First-principles data

Task: estimate the DFT-PBEsol result for Mn2FeGe3 in Cmmm, #65 (partner: sapphire(0001), face: (0 0 1)).
Answer: PBEsol work of adhesion on sapphire(0001) 1.21 J/m²